Simulation summary

According to PET-OMAD-S (machine-learned potential), AgBC4N2P2 [No. 35] (remark: doubtful: the cell and its end members may not have kept one structure) has an energy of mixing from AgBC4N4 and AgBC4P4 in the P-43m structure of -29.07 meV/atom.
At the HSE level, AgBC4N3P [No. 160] (remark: doubtful: it includes the strain energy of another functional's geometry) shows an energy of mixing from AgBC4N4 and AgBC4P4 in the P-43m structure of -23.00 meV/atom.